Computed values

Ta2WMoC4 in Amm2 was studied in r2SCAN+SOC, where its volume equals 11 Å³ per atom.
Within r2SCAN+rVV10, AlZnCuCo in Cmm2, #35 is found to have a volume of 12 Å³ per atom.